ordered Sc0.5Al0.5N (No. 123), under biaxial strain of +1.5% in the (100) plane by GGA-PBE (remark: doubtful) → lowest zone-centre optic mode frequency (negative when imaginary) -35.89 cm⁻¹, average electronic part of the relative permittivity 9.214, mean long-wavelength refractive index 3.035
As4Sn3Zn3 (No. 111), at p = 2 GPa by PET-OMat-S (machine-learned potential) (remark: doubtful: it relaxed to a cell whose proportions differ from the given one's by over 8%) → volume 25 A^3/atom
MoNbSe4 (No. 187), at p = 2 GPa by PBE+D3(BJ) → calculated bandgap energy 0.0 eV
BaSrO2 (R-3m), -4.5% biaxial strain in the (0001) plane by GGA-PBE → elastic strain energy 40.31 meV/atom, mean in-plane stress σ∥ (positive = tensile) -7.559 GPa
CdINZn (No. 160) by r2SCAN meta-GGA → E_form 0.1 eV/atom
ordered InP0.5As0.5 (No. 115), under biaxial strain of +1% in the (001) plane by PBE+D3(BJ) → elastic strain energy 1.210 meV/atom, mean in-plane stress σ∥ (positive = tensile) 0.729 GPa
CNNb2 (No. 123), under biaxial strain of +1% in the (001) plane by GGA-PBEsol (remark: doubtful) → elastic strain energy 4.445 meV/atom
As2Cl2SnV (No. 10), at p = 1.5 GPa by rVV10 → first-shell As bond distance (max.) 2.522 angstrom, ΔV/V -3.003 %